DFT results

r²SCAN run on Sc5Se5S2 (C2/m, #12) finished: electrical resistivity of a square nanowire 8 nm wide at 300 K (r2SCAN, with any SOC correction) = 75.2 micro-ohm cm, electron Drude lifetime τD at T = 300 K from r2SCAN, with spin–orbit correction if any = 13.9 fs, phonon-limited resistivity at 77 K from the Ziman formula (r2SCAN, including any spin-orbit correction) = 12.18 micro-ohm cm, r²SCAN intraband plasma frequency with spin-orbit coupling correction, if any = 1.90 eV, r2SCAN phonon-limited temperature coefficient of resistivity α at 300 K with any correction for spin-orbit coupling = 0.377 % per K, resistivity anisotropy ρ_max/ρ_min (r2SCAN, with any spin-orbit correction) = 6.75
r²SCAN run on YPd2In (Fm-3m) finished: electrical resistivity of a square nanowire 8 nm wide at 300 K (r2SCAN, with any SOC correction) = 32.6 micro-ohm cm, electron Drude lifetime τD at T = 300 K from r2SCAN, with spin–orbit correction if any = 6.3 fs, phonon-limited resistivity at 77 K from the Ziman formula (r2SCAN, including any spin-orbit correction) = 5.06 micro-ohm cm, plasma energy ħω_p (r2SCAN) = 5.91 eV, r2SCAN phonon-limited temperature coefficient of resistivity α at 300 K with any correction for spin-orbit coupling = 0.340 % per K, resistivity anisotropy ρ_max/ρ_min (r2SCAN, with any spin-orbit correction) = 1.00
r²SCAN run on Cu3Si (tricopper silicide) (P63/mmc, #194) finished: electrical resistivity of a square nanowire 8 nm wide at 300 K (r2SCAN, with any SOC correction) = 14.1 micro-ohm cm, electron Drude lifetime τD at T = 300 K from r2SCAN, with spin–orbit correction if any = 14.7 fs, phonon-limited resistivity at 77 K from the Ziman formula (r2SCAN, including any spin-orbit correction) = 0.81 micro-ohm cm, r²SCAN intraband plasma frequency with spin-orbit coupling correction, if any = 7.41 eV, r2SCAN phonon-limited temperature coefficient of resistivity α at 300 K with any correction for spin-orbit coupling = 0.376 % per K, electrical resistivity anisotropy ratio (max/min) = 1.18
r²SCAN run on CaPdIn4 (Cmcm, #63) finished: electrical resistivity of a square nanowire 8 nm wide at 300 K (r2SCAN, with any SOC correction) = 26.8 micro-ohm cm, electron Drude lifetime τD at T = 300 K from r2SCAN, with spin–orbit correction if any = 11.1 fs, phonon-limited resistivity at 77 K from the Ziman formula (r2SCAN, including any spin-orbit correction) = 3.34 micro-ohm cm, r²SCAN intraband plasma frequency with spin-orbit coupling correction, if any = 5.28 eV, r2SCAN phonon-limited temperature coefficient of resistivity α at 300 K with any correction for spin-orbit coupling = 0.344 % per K, electrical resistivity anisotropy ratio (max/min) = 1.75
r²SCAN run on ScZr4N4 (I4/m, #87) finished: electrical resistivity of a square nanowire 8 nm wide at 300 K (r2SCAN, with any SOC correction) = 38.2 micro-ohm cm, electron Drude lifetime τD at T = 300 K from r2SCAN, with spin–orbit correction if any = 8.1 fs, phonon-limited electrical resistivity at 77 K from the Ziman formula = 2.53 micro-ohm cm, r²SCAN intraband plasma frequency with spin-orbit coupling correction, if any = 4.17 eV, r2SCAN phonon-limited temperature coefficient of resistivity α at 300 K with any correction for spin-orbit coupling = 0.450 % per K, resistivity anisotropy ρ_max/ρ_min (r2SCAN, with any spin-orbit correction) = 1.58
r²SCAN run on Ti8C3N4 (I4/mmm), spin-orbit: if heavy finished: electrical resistivity of a square nanowire 8 nm wide at 300 K (r2SCAN, with any SOC correction) = 43.5 micro-ohm cm
r²SCAN run on Li3Mg8Ag (C2/m, #12) finished: electrical resistivity of a square nanowire 8 nm wide at 300 K (r2SCAN, with any SOC correction) = 19.3 micro-ohm cm, electron Drude lifetime τD at T = 300 K from r2SCAN, with spin–orbit correction if any = 20.9 fs, phonon-limited resistivity at 77 K from the Ziman formula (r2SCAN, including any spin-orbit correction) = 0.72 micro-ohm cm, r²SCAN intraband plasma frequency with spin-orbit coupling correction, if any = 6.44 eV, r2SCAN phonon-limited temperature coefficient of resistivity α at 300 K with any correction for spin-orbit coupling = 0.383 % per K, electrical resistivity anisotropy ratio (max/min) = 1.12
r²SCAN run on CaNi5Si2 (Immm) finished: electrical resistivity of a square nanowire 8 nm wide at 300 K (r2SCAN, with any SOC correction) = 17.3 micro-ohm cm, electron Drude lifetime τD at T = 300 K from r2SCAN, with spin–orbit correction if any = 17.2 fs, phonon-limited resistivity at 77 K from the Ziman formula (r2SCAN, including any spin-orbit correction) = 2.69 micro-ohm cm, plasma energy ħω_p (r2SCAN) = 3.87 eV, r2SCAN phonon-limited temperature coefficient of resistivity α at 300 K with any correction for spin-orbit coupling = 0.377 % per K, resistivity anisotropy ρ_max/ρ_min (r2SCAN, with any spin-orbit correction) = 3.55
r²SCAN run on Sc2MgSi2 (P4/mbm, #127) finished: electrical resistivity of a square nanowire 8 nm wide at 300 K (r2SCAN, with any SOC correction) = 35.2 micro-ohm cm, electron Drude lifetime τD at T = 300 K from r2SCAN, with spin–orbit correction if any = 21.3 fs, phonon-limited electrical resistivity at 77 K from the Ziman formula = 2.60 micro-ohm cm, r²SCAN intraband plasma frequency with spin-orbit coupling correction, if any = 2.80 eV, r2SCAN phonon-limited temperature coefficient of resistivity α at 300 K with any correction for spin-orbit coupling = 0.402 % per K, resistivity anisotropy ρ_max/ρ_min (r2SCAN, with any spin-orbit correction) = 1.66
r²SCAN run on Zr4AlGe7 (I-4m2, #119) finished: electrical resistivity of a square nanowire 8 nm wide at 300 K (r2SCAN, with any SOC correction) = 49.9 micro-ohm cm, electron Drude lifetime τD at T = 300 K from r2SCAN, with spin–orbit correction if any = 23.7 fs, phonon-limited resistivity at 77 K from the Ziman formula (r2SCAN, including any spin-orbit correction) = 3.66 micro-ohm cm, plasma energy ħω_p (r2SCAN) = 2.70 eV, r2SCAN phonon-limited temperature coefficient of resistivity α at 300 K with any correction for spin-orbit coupling = 0.374 % per K, resistivity anisotropy ρ_max/ρ_min (r2SCAN, with any spin-orbit correction) = 2.71
r²SCAN run on 9R lithium finished: electrical resistivity of a square nanowire 8 nm wide at 300 K (r2SCAN, with any SOC correction) = 20.9 micro-ohm cm, electron Drude lifetime τD at T = 300 K from r2SCAN, with spin–orbit correction if any = 11.7 fs, phonon-limited resistivity at 77 K from the Ziman formula (r2SCAN, including any spin-orbit correction) = 1.12 micro-ohm cm, r²SCAN intraband plasma frequency with spin-orbit coupling correction, if any = 6.76 eV, r2SCAN phonon-limited temperature coefficient of resistivity α at 300 K with any correction for spin-orbit coupling = 0.379 % per K, electrical resistivity anisotropy ratio (max/min) = 1.07
r²SCAN run on La2O (P4/mmm, #123) finished: electrical resistivity of a square nanowire 8 nm wide at 300 K (r2SCAN, with any SOC correction) = 61.7 micro-ohm cm, electron Drude lifetime τD at T = 300 K from r2SCAN, with spin–orbit correction if any = 3.0 fs, phonon-limited resistivity at 77 K from the Ziman formula (r2SCAN, including any spin-orbit correction) = 11.61 micro-ohm cm, r²SCAN intraband plasma frequency with spin-orbit coupling correction, if any = 5.31 eV, phonon-limited (1/ρ)(dρ/dT) at T = 300 K = 0.350 % per K, resistivity anisotropy ρ_max/ρ_min (r2SCAN, with any spin-orbit correction) = 1.14
r²SCAN run on B2 ScCd (Pm-3m) finished: electrical resistivity of a square nanowire 8 nm wide at 300 K (r2SCAN, with any SOC correction) = 27.9 micro-ohm cm, electron Drude lifetime τD at T = 300 K from r2SCAN, with spin–orbit correction if any = 13.8 fs, phonon-limited resistivity at 77 K from the Ziman formula (r2SCAN, including any spin-orbit correction) = 3.28 micro-ohm cm, r²SCAN intraband plasma frequency with spin-orbit coupling correction, if any = 4.40 eV, phonon-limited (1/ρ)(dρ/dT) at T = 300 K = 0.355 % per K, resistivity anisotropy ρ_max/ρ_min (r2SCAN, with any spin-orbit correction) = 1.00
r²SCAN run on Ni7Si3 (C2/m, #12) finished: electrical resistivity of a square nanowire 8 nm wide at 300 K (r2SCAN, with any SOC correction) = 29.7 micro-ohm cm, electron Drude lifetime τD at T = 300 K from r2SCAN, with spin–orbit correction if any = 15.3 fs, phonon-limited resistivity at 77 K from the Ziman formula (r2SCAN, including any spin-orbit correction) = 3.18 micro-ohm cm, r²SCAN intraband plasma frequency with spin-orbit coupling correction, if any = 3.82 eV, r2SCAN phonon-limited temperature coefficient of resistivity α at 300 K with any correction for spin-orbit coupling = 0.372 % per K, electrical resistivity anisotropy ratio (max/min) = 1.63
r²SCAN run on Y4CN (Imma, #74) finished: electrical resistivity of a square nanowire 8 nm wide at 300 K (r2SCAN, with any SOC correction) = 75.6 micro-ohm cm, electron Drude lifetime τD at T = 300 K from r2SCAN, with spin–orbit correction if any = 13.6 fs, phonon-limited resistivity at 77 K from the Ziman formula (r2SCAN, including any spin-orbit correction) = 6.39 micro-ohm cm, r²SCAN intraband plasma frequency with spin-orbit coupling correction, if any = 2.59 eV, phonon-limited (1/ρ)(dρ/dT) at T = 300 K = 0.396 % per K, resistivity anisotropy ρ_max/ρ_min (r2SCAN, with any spin-orbit correction) = 1.10
r²SCAN run on Sc5Ga2O2 (Imma, #74) finished: electrical resistivity of a square nanowire 8 nm wide at 300 K (r2SCAN, with any SOC correction) = 90.4 micro-ohm cm, electron Drude lifetime τD at T = 300 K from r2SCAN, with spin–orbit correction if any = 11.1 fs, phonon-limited electrical resistivity at 77 K from the Ziman formula = 20.92 micro-ohm cm, r²SCAN intraband plasma frequency with spin-orbit coupling correction, if any = 1.87 eV, r2SCAN phonon-limited temperature coefficient of resistivity α at 300 K with any correction for spin-orbit coupling = 0.370 % per K, resistivity anisotropy ρ_max/ρ_min (r2SCAN, with any spin-orbit correction) = 3.48
r²SCAN run on V3GaC2 (P63/mmc, #194) finished: electrical resistivity of a square nanowire 8 nm wide at 300 K (r2SCAN, with any SOC correction) = 30.5 micro-ohm cm, electron Drude lifetime τD at T = 300 K from r2SCAN, with spin–orbit correction if any = 13.9 fs, phonon-limited electrical resistivity at 77 K from the Ziman formula = 1.58 micro-ohm cm, r²SCAN intraband plasma frequency with spin-orbit coupling correction, if any = 3.54 eV, r2SCAN phonon-limited temperature coefficient of resistivity α at 300 K with any correction for spin-orbit coupling = 0.501 % per K, resistivity anisotropy ρ_max/ρ_min (r2SCAN, with any spin-orbit correction) = 3.93
r²SCAN run on ScRuGe (P-62m) finished: electrical resistivity of a square nanowire 8 nm wide at 300 K (r2SCAN, with any SOC correction) = 31.5 micro-ohm cm, electron Drude lifetime τD at T = 300 K from r2SCAN, with spin–orbit correction if any = 7.3 fs, phonon-limited resistivity at 77 K from the Ziman formula (r2SCAN, including any spin-orbit correction) = 13.52 micro-ohm cm, plasma energy ħω_p (r2SCAN) = 2.87 eV, r2SCAN phonon-limited temperature coefficient of resistivity α at 300 K with any correction for spin-orbit coupling = 0.360 % per K, resistivity anisotropy ρ_max/ρ_min (r2SCAN, with any spin-orbit correction) = 39.02
r²SCAN run on NbVGeC (P-3m1) finished: electrical resistivity of a square nanowire 8 nm wide at 300 K (r2SCAN, with any SOC correction) = 42.1 micro-ohm cm, electron Drude lifetime τD at T = 300 K from r2SCAN, with spin–orbit correction if any = 8.6 fs, phonon-limited resistivity at 77 K from the Ziman formula (r2SCAN, including any spin-orbit correction) = 2.92 micro-ohm cm, r²SCAN intraband plasma frequency with spin-orbit coupling correction, if any = 4.32 eV, r2SCAN phonon-limited temperature coefficient of resistivity α at 300 K with any correction for spin-orbit coupling = 0.426 % per K, resistivity anisotropy ρ_max/ρ_min (r2SCAN, with any spin-orbit correction) = 1.49
r²SCAN run on ScZr3N4 (Pm-3m, #221) finished: electrical resistivity of a square nanowire 8 nm wide at 300 K (r2SCAN, with any SOC correction) = 20.2 micro-ohm cm, electron Drude lifetime τD at T = 300 K from r2SCAN, with spin–orbit correction if any = 6.5 fs, phonon-limited electrical resistivity at 77 K from the Ziman formula = 0.96 micro-ohm cm, r²SCAN intraband plasma frequency with spin-orbit coupling correction, if any = 7.72 eV, r2SCAN phonon-limited temperature coefficient of resistivity α at 300 K with any correction for spin-orbit coupling = 0.446 % per K, resistivity anisotropy ρ_max/ρ_min (r2SCAN, with any spin-orbit correction) = 1.00
r²SCAN run on CrB-type strontium monogermanide finished: electrical resistivity of a square nanowire 8 nm wide at 300 K (r2SCAN, with any SOC correction) = 39.8 micro-ohm cm, electron Drude lifetime τD at T = 300 K from r2SCAN, with spin–orbit correction if any = 19.7 fs, phonon-limited resistivity at 77 K from the Ziman formula (r2SCAN, including any spin-orbit correction) = 6.42 micro-ohm cm, r²SCAN intraband plasma frequency with spin-orbit coupling correction, if any = 2.61 eV, r2SCAN phonon-limited temperature coefficient of resistivity α at 300 K with any correction for spin-orbit coupling = 0.353 % per K, resistivity anisotropy ρ_max/ρ_min (r2SCAN, with any spin-orbit correction) = 4.67
r²SCAN run on hexagonal C40 titanium disilicide finished: electrical resistivity of a square nanowire 8 nm wide at 300 K (r2SCAN, with any SOC correction) = 23.7 micro-ohm cm, electron Drude lifetime τD at T = 300 K from r2SCAN, with spin–orbit correction if any = 14.1 fs, phonon-limited electrical resistivity at 77 K from the Ziman formula = 0.87 micro-ohm cm, r²SCAN intraband plasma frequency with spin-orbit coupling correction, if any = 5.04 eV, r2SCAN phonon-limited temperature coefficient of resistivity α at 300 K with any correction for spin-orbit coupling = 0.424 % per K, resistivity anisotropy ρ_max/ρ_min (r2SCAN, with any spin-orbit correction) = 1.41
r²SCAN run on Ti6N (P-31m, #162) finished: electrical resistivity of a square nanowire 8 nm wide at 300 K (r2SCAN, with any SOC correction) = 87.1 micro-ohm cm, electron Drude lifetime τD at T = 300 K from r2SCAN, with spin–orbit correction if any = 10.1 fs, phonon-limited electrical resistivity at 77 K from the Ziman formula = 9.75 micro-ohm cm, r²SCAN intraband plasma frequency with spin-orbit coupling correction, if any = 2.25 eV, r2SCAN phonon-limited temperature coefficient of resistivity α at 300 K with any correction for spin-orbit coupling = 0.392 % per K, resistivity anisotropy ρ_max/ρ_min (r2SCAN, with any spin-orbit correction) = 1.67
r²SCAN run on Y3InN2 (P63/mmc) finished: electrical resistivity of a square nanowire 8 nm wide at 300 K (r2SCAN, with any SOC correction) = 35.9 micro-ohm cm, electron Drude lifetime τD at T = 300 K from r2SCAN, with spin–orbit correction if any = 9.2 fs, phonon-limited electrical resistivity at 77 K from the Ziman formula = 6.90 micro-ohm cm, r²SCAN intraband plasma frequency with spin-orbit coupling correction, if any = 3.89 eV, r2SCAN phonon-limited temperature coefficient of resistivity α at 300 K with any correction for spin-orbit coupling = 0.360 % per K, resistivity anisotropy ρ_max/ρ_min (r2SCAN, with any spin-orbit correction) = 16.02
r²SCAN run on BaCu3Ga2 (Cmmm, #65), spin-orbit: if heavy finished: electrical resistivity of a square nanowire 8 nm wide at 300 K (r2SCAN, with any SOC correction) = 28.2 micro-ohm cm
r²SCAN run on PdAl4Si (R-3m, #166) finished: electrical resistivity of a square nanowire 8 nm wide at 300 K (r2SCAN, with any SOC correction) = 22.1 micro-ohm cm, electron Drude lifetime τD at T = 300 K from r2SCAN, with spin–orbit correction if any = 9.3 fs, phonon-limited resistivity at 77 K from the Ziman formula (r2SCAN, including any spin-orbit correction) = 2.03 micro-ohm cm, r²SCAN intraband plasma frequency with spin-orbit coupling correction, if any = 6.01 eV, phonon-limited (1/ρ)(dρ/dT) at T = 300 K = 0.381 % per K, resistivity anisotropy ρ_max/ρ_min (r2SCAN, with any spin-orbit correction) = 2.57
r²SCAN run on eta2-CuAl finished: electrical resistivity of a square nanowire 8 nm wide at 300 K (r2SCAN, with any SOC correction) = 17.2 micro-ohm cm, electron Drude lifetime τD at T = 300 K from r2SCAN, with spin–orbit correction if any = 22.1 fs, phonon-limited resistivity at 77 K from the Ziman formula (r2SCAN, including any spin-orbit correction) = 0.56 micro-ohm cm, r²SCAN intraband plasma frequency with spin-orbit coupling correction, if any = 6.81 eV, phonon-limited (1/ρ)(dρ/dT) at T = 300 K = 0.386 % per K, resistivity anisotropy ρ_max/ρ_min (r2SCAN, with any spin-orbit correction) = 1.54
r²SCAN run on Sc6N5 (C2/m) finished: electrical resistivity of a square nanowire 8 nm wide at 300 K (r2SCAN, with any SOC correction) = 44.3 micro-ohm cm, electron Drude lifetime τD at T = 300 K from r2SCAN, with spin–orbit correction if any = 27.8 fs, phonon-limited resistivity at 77 K from the Ziman formula (r2SCAN, including any spin-orbit correction) = 0.55 micro-ohm cm, r²SCAN intraband plasma frequency with spin-orbit coupling correction, if any = 3.03 eV, phonon-limited (1/ρ)(dρ/dT) at T = 300 K = 0.520 % per K, resistivity anisotropy ρ_max/ρ_min (r2SCAN, with any spin-orbit correction) = 1.30
r²SCAN run on Y2ZrN3 (P-3m1) finished: electrical resistivity of a square nanowire 8 nm wide at 300 K (r2SCAN, with any SOC correction) = 36.0 micro-ohm cm, electron Drude lifetime τD at T = 300 K from r2SCAN, with spin–orbit correction if any = 10.6 fs, phonon-limited resistivity at 77 K from the Ziman formula (r2SCAN, including any spin-orbit correction) = 1.32 micro-ohm cm, r²SCAN intraband plasma frequency with spin-orbit coupling correction, if any = 4.68 eV, phonon-limited (1/ρ)(dρ/dT) at T = 300 K = 0.464 % per K, resistivity anisotropy ρ_max/ρ_min (r2SCAN, with any spin-orbit correction) = 1.86
r²SCAN run on Fe2Si3 (P-3m1, #164) finished: electrical resistivity of a square nanowire 8 nm wide at 300 K (r2SCAN, with any SOC correction) = 27.4 micro-ohm cm, electron Drude lifetime τD at T = 300 K from r2SCAN, with spin–orbit correction if any = 11.1 fs, phonon-limited resistivity at 77 K from the Ziman formula (r2SCAN, including any spin-orbit correction) = 1.71 micro-ohm cm, r²SCAN intraband plasma frequency with spin-orbit coupling correction, if any = 4.82 eV, r2SCAN phonon-limited temperature coefficient of resistivity α at 300 K with any correction for spin-orbit coupling = 0.404 % per K, electrical resistivity anisotropy ratio (max/min) = 1.24
r²SCAN run on LiMg3Zn (Cmcm, #63) finished: electrical resistivity of a square nanowire 8 nm wide at 300 K (r2SCAN, with any SOC correction) = 22.9 micro-ohm cm, electron Drude lifetime τD at T = 300 K from r2SCAN, with spin–orbit correction if any = 20.5 fs, phonon-limited resistivity at 77 K from the Ziman formula (r2SCAN, including any spin-orbit correction) = 0.91 micro-ohm cm, r²SCAN intraband plasma frequency with spin-orbit coupling correction, if any = 5.92 eV, r2SCAN phonon-limited temperature coefficient of resistivity α at 300 K with any correction for spin-orbit coupling = 0.380 % per K, electrical resistivity anisotropy ratio (max/min) = 1.23
r²SCAN run on Ti2InC (P63/mmc) finished: electrical resistivity of a square nanowire 8 nm wide at 300 K (r2SCAN, with any SOC correction) = 18.1 micro-ohm cm, electron Drude lifetime τD at T = 300 K from r2SCAN, with spin–orbit correction if any = 31.7 fs, phonon-limited resistivity at 77 K from the Ziman formula (r2SCAN, including any spin-orbit correction) = 1.03 micro-ohm cm, r²SCAN intraband plasma frequency with spin-orbit coupling correction, if any = 3.62 eV, r2SCAN phonon-limited temperature coefficient of resistivity α at 300 K with any correction for spin-orbit coupling = 0.431 % per K, resistivity anisotropy ρ_max/ρ_min (r2SCAN, with any spin-orbit correction) = 4.91